InZn in #166 was studied in r²SCAN+rVV10, where its bulk modulus equals 59 GPa.
Within DFT (PBEsol), ScNb2MoC3H in R3m is found to have a bulk modulus of 242 GPa.
Within r²SCAN+rVV10, AcOI in P4/nmm is found to have a bulk modulus of 30 GPa.
Within DFT (r2SCAN), ZnCaO2 in #166 is found to have a bulk modulus of 147 GPa.
Within DFT (r2SCAN), MgPdAs in I4/mmm is found to have a bulk modulus of 85 GPa.
Within DFT (r2SCAN), WV5Si2 in #115 is found to have a bulk modulus of 222 GPa.
Within r²SCAN+rVV10, Al2InSb3 in #38 is found to have a bulk modulus of 49 GPa.
Ir2W5B14 in #63 was studied in DFT (r2SCAN), where its bulk modulus equals 321 GPa.